First-principles data

With r²SCAN, we obtain for the (110) surface of Co3Ga2Ge in Cmmm (ending in half a plane of Ge over Co) a tensile surface stress averaged over directions of 2.2 N/m.
Calculations on 2-MnP4(010) surface (P-terminated, with P and Mn beneath) with r²SCAN yield a tensile surface stress averaged over directions of 1.3 N/m.
With r2SCAN+U+rVV10, we obtain for dittmarite-type NH4CoPO4·H2O(100) surface (O-terminated, with 2 H beneath) a tensile surface stress averaged over directions of -0.1 N/m.
Calculations on a (110)-oriented surface of lanarkite (Pb2O5S) (Pb-terminated, with O beneath) with r²SCAN yield a tensile surface stress averaged over directions of 0.0 N/m.
With r²SCAN, we obtain for V2TiC(021) surface in Cmcm (Ti-terminated, with V beneath) a tensile surface stress averaged over directions of 3.2 N/m.
Calculations on Ni2ScP2(101) surface in I4/mmm (P-terminated, with Ni beneath) with r²SCAN yield a tensile surface stress averaged over directions of 1.7 N/m.
Calculations on the (100) surface of EuPd2Sb2 in P4/nmm (ending in EuPd2Sb2 over EuPd2Sb2) with r²SCAN yield a tensile surface stress averaged over directions of 1.9 N/m.
With r²SCAN, we obtain for LiSiB6(110) surface in Cmce (B-terminated, with B and LiSiB4 beneath) a tensile surface stress averaged over directions of 0.3 N/m.
Calculations on SnNi2Y2(011) surface in Immm (terminated by a half layer of Sn, with YNi beneath) with r²SCAN yield a tensile surface stress averaged over directions of 1.5 N/m.
Calculations on CdNi4Yb(110) surface in F-43m (terminated by a half layer of Ni, with YbNi2Cd beneath) with r²SCAN yield a tensile surface stress averaged over directions of 1.0 N/m.
With r²SCAN, we obtain for CoTaSi(001) surface in Pnma (Co-terminated, with Si beneath) a tensile surface stress averaged over directions of 3.0 N/m.
With r²SCAN, we obtain for the (100) surface of Mo4CrSi3 in I4/mcm (ending in Mo over Si) a tensile surface stress averaged over directions of 2.7 N/m.
With r²SCAN, we obtain for the (100) surface of Sr2CuMnO3S in P4/nmm (ending in Sr2CuMnO3S over Sr2CuMnO3S) a tensile surface stress averaged over directions of 0.8 N/m.
Calculations on ordered Sn0.2Ge0.8Te(103) surface in Immm (GeTe-terminated, with GeTe and SnTe beneath) with r2SCAN+rVV10 yield a tensile surface stress averaged over directions of -0.3 N/m.
Calculations on K2Ni(H2P2O7)2·2H2O(100) surface in P-1 (terminated by H (out of HO), with O (out of HO) and K beneath) with r2SCAN+U yield a tensile surface stress averaged over directions of 0.1 N/m.
With r²SCAN, we obtain for the (131) surface of Ni5Si in Cmmm (ending in Ni5Si over Ni5Si) a tensile surface stress averaged over directions of 2.9 N/m.
Calculations on the (101) surface of CuMg4O5 in I4/mmm (ending in half a plane of Cu over O) with r²SCAN yield a tensile surface stress averaged over directions of 0.1 N/m.
Calculations on CoHfP(210) surface in Pnma (P-terminated, with Hf beneath) with r²SCAN yield a tensile surface stress averaged over directions of 2.2 N/m.
Calculations on TiTe5(021) surface in Cmcm (terminated by a half layer of Te, with a half layer of Te and Te beneath) with r2SCAN+rVV10 yield a tensile surface stress averaged over directions of 0.2 N/m.
Calculations on InF2(11-1) surface in C2/c (F-terminated, with a half layer of In and F beneath) with r²SCAN yield a tensile surface stress averaged over directions of 0.1 N/m.
Calculations on the (0001) surface of α-Ta2C in P-3m1 (ending in Ta over C) with r²SCAN yield a tensile surface stress averaged over directions of 2.8 N/m.
With r²SCAN, we obtain for the (101) surface of NdRh2Ge2 in I4/mmm (ending in half a plane of Nd over Rh) a tensile surface stress averaged over directions of 0.3 N/m.
Calculations on Al2Ba3Ge2(001) surface in Immm (Ba-terminated, with Ge beneath) with r²SCAN yield a tensile surface stress averaged over directions of 0.9 N/m.
Calculations on ZrAl3-type InPd3(114) surface in I4/mmm (InPd3-terminated, with InPd3 beneath) with r²SCAN yield a tensile surface stress averaged over directions of 2.0 N/m.